Simulation summary

- ordered Hf0.5Ti0.5Si (010) (space group P21/m), 5.5 Å film: DFT-PBEsol mean NN distance 2.484 Å, separation of the film's two opposite outermost atomic planes 3.934 Å, separation of the closest pair of atoms 2.383 Å
- GaAs (0001) (space group R-3m), 6.7 Å film: DFT (r2SCAN) mean NN distance 2.371 Å
- AlGaN2 (space group P3m1), (11-20) surface, 6.3 Å film: DFT-PBE mean NN distance 1.857 Å, separation of the film's two opposite outermost atomic planes 4.901 Å, separation of the closest pair of atoms 1.785 Å
- ordered In0.5Ga0.5N (100) (space group Pmn21), 5.0 Å film: DFT-PBEsol mean NN distance 1.937 Å, separation of the film's two opposite outermost atomic planes 3.604 Å, separation of the closest pair of atoms 1.844 Å